First-principles data

compound	symmetry	case	functional	largest ratio of power factor to scattering time at 300 K [×10¹⁰ W/(m K² s)]	largest ratio of power factor to scattering time at 600 K [×10¹⁰ W/(m K² s)]	largest ratio of power factor to scattering time at 900 K [×10¹⁰ W/(m K² s)]
Cu₂ZrTeSe₂	C2/m, monoclinic	n-type conduction	HSE06 with spin–orbit coupling	5.3	14	21